Simulation summary

compound; case; method; remark; initial-state O 1s binding-energy shift (relative to its element's mean in the defect-free film) [eV]; initial-state O 1s binding-energy shift (relative to the same atom without the defect) [eV]
amorphous InGaZnO4; "O atom (bonded to 1 In and 2 Ga; 2.94 Å from the defect) at interstitial H (charge +1; as a hydroxyl; nearest metals Ga at 2.3 Å, In at 2.7 Å, In at 2.8 Å, Ga at 2.8 Å and In at 3.0 Å)"; DFT-r2SCAN; "not checked against measurements; a learned potential made the glass; without the cell's charged background, about 0.2 eV higher per unit of positive charge; with the core hole its sign may differ"; 0.64; 0.15